DFT results

compound  method  volume [Å³/atom]
chalcopyrite ZnSiN₂  r2SCAN meta-GGA  10.2